Relaxed structures from a DFT study of perovskite CaTiO3 with 1 Y for Ti and 1 F for O in 8 formula units; lowest arrangement found, stress-free

They can include metastable forms, forms that only their symmetry keeps from distorting, and reference structures, such as a clean host or a free molecule. Many lattices were held, and may come from another functional. Learned potentials proposed many of the starting structures, and made any amorphous part.

A crystal, started in the perovskite structure (8 Ca, 1 F, 23 O, 7 Ti and 1 Y atoms), relaxed in PBEsol with the lattice free:
40
Lattice="7.7069 -0.0003 0.0995 -0.0003 7.7172 0.0329 0.0994 0.0327 7.7122" pbc="T T T"
Ca 4.068 3.868 0.248
O 1.594 6.351 0.162
Ca 0.012 3.869 0.366
O 2.098 3.842 1.479
O 3.898 6.13 1.61
O 3.865 1.679 1.712
O 6.095 0.036 1.802
Ti 5.781 1.968 2.042
Ti 5.714 5.844 2.046
Ti 1.858 5.916 1.996
Ti 1.952 2.064 2.061
O 5.48 3.873 2.193
O 7.714 2.244 2.319
O 7.715 5.532 2.355
O 1.757 0.044 2.452
Ca 3.845 0.038 3.548
O 2.366 5.367 3.731
Ca 7.443 0.051 3.779
O 5.524 1.64 3.921
O 2.24 2.374 3.884
Ca 0.186 3.939 3.947
O 5.432 6.081 3.886
Ca 4.113 3.897 4.135
O 7.624 6.156 5.403
F 2.658 0.155 5.483
O 0.117 1.458 5.505
O 6.135 3.794 5.484
Y 1.976 5.795 5.829
Ti 5.778 2.025 5.899
Ti 1.845 2.062 5.912
Ti 5.842 5.884 5.966
O 1.356 3.765 6.131
O 3.936 2.324 6.153
O 4.056 5.308 6.161
O 5.561 7.726 6.274
Ca 7.579 0.116 7.666
Ca 3.734 0.155 7.716
O 1.759 1.563 7.708
O 6.171 2.239 7.796
O 6.248 5.543 7.794

A crystal, started in the perovskite structure (8 Ca, 1 F, 23 O, 7 Ti and 1 Y atoms), relaxed in PBEsol with the lattice free:
40
Lattice="7.7246 0.005 0.0852 0.005 7.7297 0.0317 0.0856 0.0317 7.683" pbc="T T T"
O 6.208 5.502 0.121
Ca 4.098 3.821 0.223
O 1.628 6.385 0.201
Ca 0.016 3.777 0.344
O 2.126 3.886 1.46
O 3.955 6.098 1.628
O 3.881 1.65 1.69
O 6.135 7.737 1.823
Ti 1.9 5.7 1.946
Ti 5.781 5.775 1.943
Ti 5.766 1.892 1.965
Ti 1.912 1.88 2.068
O 5.517 3.85 2.193
O 7.737 2.212 2.276
O 0.046 5.485 2.308
O 1.777 0.076 2.442
Ca 3.866 7.641 3.565
O 2.455 5.469 3.743
Ca 7.474 7.717 3.778
O 5.526 1.645 3.903
O 2.212 2.396 3.854
Ca 0.118 3.763 3.916
O 5.507 6.072 3.921
Ca 4.089 3.837 4.049
F 2.615 0.158 5.449
O 0.081 1.507 5.442
O 6.106 3.878 5.473
O 7.642 6.332 5.558
Ti 5.704 1.872 5.84
Ti 5.863 5.723 5.802
Y 1.967 5.779 5.825
Ti 1.825 2.055 5.868
O 3.904 2.366 6.084
O 1.324 3.767 6.077
O 5.519 0.078 6.211
O 4.06 5.458 6.274
Ca 7.563 0.039 7.551
Ca 3.706 0.039 7.673
O 1.732 1.574 7.668
O 6.149 2.239 7.755
